Simulation summary

* amorphous multicomponent oxide with In, Ga and Zn cations in a mole ratio of 1:2:1, In atom (neighbours O at 2.05, 2.18, 2.20, 2.21, 2.21 and 2.49 Å; nearest metal Ga at 3.11 Å; 4.61 Å from the defect) at an O vacancy (charge +1; the missing O was bonded to 3 Ga; nearest metals Ga at 1.8 Å, Ga at 1.9 Å, Ga at 2.2 Å, Zn at 2.8 Å and Ga at 3.5 Å): HSE06 on r²SCAN geometries (remark: a learned potential made the glass; this form is never the stable one in HSE06) site-projected s spin magnetisation (PAW sphere) 0.002 electrons, p component of the local spin magnetization in the PAW sphere 0.000 electrons, local d spin magnetization in the PAW sphere 0.000 electrons
* the reaction Pt(CH3)3Cp(g) + 8 (CH3)2NNH2(g) → Pt(s) + 8 CH3NCH2(g) + 8 HCN(g) + 15 H2(g): r²SCAN+rVV10//rev-vdW-DF2 (remark: this method missed its lab check, putting depositions too far uphill) E_elec(products) − E_elec(reactants) 16.33 eV, Gibbs free energy of reaction at 200 °C and 1 bar partial pressure of each gas -2.65 eV, Gibbs free energy of reaction at 300 °C and 1 bar partial pressure of each gas -5.74 eV, Gibbs free energy of reaction at 400 °C and 1 bar partial pressure of each gas -8.88 eV
* missing oxygen atom near the interface of o-HfO2(100) on a-SiO2, 0.3 Å into the orthorhombic HfO2 from interface 1: DFT (r2SCAN) (remark: one site in one model; includes a wider rearrangement of the stack; the same calculation in HSE06 missed its lab check) E_t − E_V (+2/0, o-HfO2) 3.01 eV
* Hf0.5Zr0.5O2:(La,H) in the polar Pca2₁ phase, 6.25% cation-site La and 3.12% anion-site H, stress-free, one quasi-random Hf15Zr15La2O62H2 cell, uniform polarization reversal through the tetragonal structure: DFT-LDA (remark: not checked against measurements) switching barrier E_b 62.0 meV per formula unit, energy difference between the reversed and initial states at fixed dopant positions 37.4 meV per formula unit, c-axis spontaneous polarization, half the polarization change on switching 50.3 μC/cm²
* 2×1-reconstructed Si(100) with each dimer atom terminated by one H, reaction Si-H* + V(NMe2)4 → Si-V(NMe2)3* + HNMe2 (ligand exchange on a hydrogen-ended surface), 1.18 nm² cell: transition-state theory on rev-vdW-DF2//r²SCAN+rVV10 (remark: not checked against measurements; a lower path may exist) log₁₀ of the first-order rate constant for reaction from the adsorbed state, in s⁻¹, at 100 °C 3.4, log₁₀ of the first-order rate constant for reaction from the adsorbed state, in s⁻¹, at 200 °C 5.3, log₁₀ of the first-order rate constant for reaction from the adsorbed state, in s⁻¹, at 300 °C 6.5, log₁₀ of the first-order rate constant for reaction from the adsorbed state, in s⁻¹, at 400 °C 7.4
* reaction HI* → H* + I* on Ru/Si-terminated CsCl-type RuSi(110) precovered with 5.1 I per nm², 0.97 nm² cell: optB88-vdW//rev-vdW-DF2 (remark: the same calculation in rev-vdW-DF2 missed its lab check on clean surfaces' barriers; the clean surface's value is doubtful) transition-state energy relative to that on the clean surface, both referenced to the gas phase 0.25 eV
* excess Mo atom in non-crystalline GeSe, mean over cells' lowest sites: HSE06 on r²SCAN geometries (remark: not checked against measurements; a learned potential made the glass; charge or spin leaves the guest in some cells; inside a band) ε(5+/4+) − E_v -0.21 eV, ε(4+/3+) − E_v -0.01 eV
* N dopant at the O site of amorphous Ga-Zn-O with cation ratio Ga:Zn = 1:2, at an O site originally bonded to Ga at 1.89 Å, Ga at 1.95 Å, Zn at 2.09 Å, Zn at 2.15 Å: HSE06 (relaxed in HSE06) (remark: a learned potential made the glass; not checked against measurements, and a related check on crystals missed; one site in one model; may include the glass's own relaxation) E_c − ε(+/0) 0.64 eV, E_c − ε(0/-) 1.22 eV, ε(+/-) − E_v 1.89 eV, ε(+/0) − E_v 2.17 eV, ε(0/-) − E_v 1.60 eV